| Formula | Space group | Method | Result |
|---|---|---|---|
| tetragonal MnNiPtAl intermetallic | I-4m2 | r2SCAN | bulk modulus B 175 GPa |
| CaAg9Sn2 | R-3m | r2SCAN | unscreened free-electron (Drude) plasma energy 4.59 eV; lowest principal unscreened plasma frequency 4.39 eV; position of the lowest plasmon resonance 8.46 eV; −ε<sub>1</sub>/ε<sub>2</sub> at 633 nm 1.5; opaque-surface solar absorptance α<sub>sol</sub> 25 %; luminous transmittance of a 10 nm thick film 33 % |
| Ta2InC | P63/mmc | r2SCAN | ⟨V<sub>Bader</sub>⟩(Ta) 14.5 Å^3; ⟨V<sub>Bader</sub>⟩(In) 21.9 Å^3; ⟨V<sub>Bader</sub>⟩(C) 11.2 Å^3 |
| cubic barium zinc neptunium oxide Ba<sub>2</sub>ZnNpO<sub>6</sub> | Fm-3m | r2SCAN+U | net spin moment 0.00 μB per atom |